| Crystal | Symmetry | Case | Method | Result | observed |
|---|---|---|---|---|---|
| orthorhombic dipotassium ferrate | Pnma | - | DFT (r2SCAN) | largest atom-resolved magnetic moment 1.28 μB; saturation magnetic polarisation Js 0.00 T; E(lowest non-FM order) − E(FM) -2 meV per magnetic atom | - |
| rhombohedral Ca4VO5 | R-3m | - | r2SCAN+U+rVV10 | crystal density 3.78 g/cc; energy relative to the most stable decomposition products 24 meV atom⁻¹ | - |
| Cs2AgPdCl5 | P4/mmm | - | r2SCAN+rVV10 | crystal density 4.18 g/cc; energy relative to the most stable decomposition products -16 meV atom⁻¹; atomisation energy per atom 3.24 eV atom⁻¹ | - |
| tetragonal Rb2BeCo2Se4 | P4_2/nnm | transition: Néel | r2SCAN linear response, mean field | T_N^MFA (linear response) 380 K | - |
| trigonal SnNb3S6 | P-31m | - | DFT (r2SCAN) | ΔEf -1.10 eV atom⁻¹ | - |
| cubic sodium hydride | F-43m | - | DFT-PBE | magnetic moment per atom 0.00 μB/atom | - |
| TlCrCl3 | I4/mcm | - | r2SCAN+U | largest atom-resolved magnetic moment 3.47 μB; saturation magnetic polarisation Js 0.37 T; E(lowest non-FM order) − E(FM) 8 meV per magnetic atom | - |
| orthorhombic Li2CuMn3N3 | Pmmn | - | DFT (r2SCAN) | magnetic moment per atom 0.00 μB/atom | - |
| Sr2MgWO6 | C2/m | - | DFT (r2SCAN) | energy liberated on incorporation of CO2 1.53 eV per molecule; first-step CO2 uptake by mass 9.2 % | - |
| hexagonal PbFe2O4 | P6_3 | - | r2SCAN+U | atomic volume 17.1 Å^3/atom | - |
| GdAuGe | P63mc | - | DFT (r2SCAN) | compression modulus 96 GPa | - |
| tetragonal Cs3IrO5 | P4/mbm | - | DFT (r2SCAN) | ΔEf -1.06 eV atom⁻¹ | - |
| ZnIn2Te2Se2 | C2 | - | DFT (r2SCAN) | crystal density 5.41 g/cc; energy relative to the most stable decomposition products 15 meV atom⁻¹ | - |
| FeB-type thorium monosilicide | - | - | DFT (r2SCAN) | magnetic moment per atom 0.00 μB/atom | - |
| hexagonal Y2CuTiO6 | P-6m2 | - | r2SCAN+U | crystal density 5.06 g/cc; energy relative to the most stable decomposition products 180 meV atom⁻¹; N(EF) 0.13 per eV per atom | - |
| rhombohedral Zn2Ni3TeO8 | R-3m | - | r2SCAN+U | magnetic moment per atom 0.00 μB/atom | - |
| monoclinic KMnCr2Te3 | P2_1/m | - | DFT-PBE | largest atom-resolved magnetic moment 1.55 μB; saturation magnetic polarisation Js 0.00 T; E(lowest non-FM order) − E(FM) -32.9 meV per magnetic atom | - |
| hexagonal La3Ac2Sb3As | P6_3/mcm | - | DFT (r2SCAN) | ΔEf -1.36 eV atom⁻¹ | - |
| AgSnF6 | P-1 | - | DFT (r2SCAN) | ΔEf -2.17 eV atom⁻¹ | - |
| triclinic Sr8Ni8O23 | P1 | - | r2SCAN+U | largest atom-resolved magnetic moment 0.76 μB; saturation magnetic polarisation Js 0.00 T; E(lowest non-FM order) − E(FM) -31 meV per magnetic atom | - |
| triclinic CsAgCu2Te2 | P-1 | - | hybrid DFT (HSE06) | theoretical band gap 1.27 eV | - |
| hexagonal Laves phase Mn2Co3Ge | - | - | r2SCAN with spin-orbit coupling in second variation | MAE per unit volume K from r2SCAN -0.02 MJ/m³; MCA energy per magnetic site at the r²SCAN level -0.002 meV; orbital magnetic moment of the most magnetic atom (r2SCAN) 0.010 μB | - |
| mazorite (tribarium phosphate) | - | - | DFT (r2SCAN) | ΔEf -3.15 eV atom⁻¹ | formation enthalpy = -992 kcal/mol (298 K) |
| cubic Cs2BiIO6 | Fm-3m | - | hybrid DFT (HSE06) | theoretical band gap 2.31 eV | - |
| monoclinic Rb8Pd3Sb8 | C2/m | - | r2SCAN+rVV10 | atomic volume 36.3 Å^3/atom | - |
| monoclinic BiAuS2 | P2_1/m | - | r2SCAN+rVV10 | atomic volume 28.2 Å^3/atom | - |
| Sc2InC MAX phase | - | - | DFT (r2SCAN) | C p partial density of states at the Fermi level 0.004 per eV per atom of any kind | - |
| monoclinic vanadium trioxide | - | bands: r2scan, kelvin: 600 | r2SCAN+DMFT on the frontier bands at 600 K, paramagnetic | paramagnetic-state persistent on-site moment (one Cartesian component) from dynamical mean-field theory on the frontier bands 1.9 μB | - |
| tetragonal Li4TlBr5 | I4/m | - | r2SCAN+rVV10 | atomic volume 24.3 Å^3/atom | - |
| Sr2AgZn2P3 | P63/mmc | - | hybrid DFT (HSE06) | theoretical min. direct gap 0.23 eV | - |
| trigonal ZrTi2S6 | P-31m | start: r²SCAN | GW (G0W0@r2SCAN) | theoretical band gap 1.09 eV | - |
| rhombohedral K3Ag3P2 | R-3m | - | HSEsol | atomic volume 25.9 Å^3/atom | - |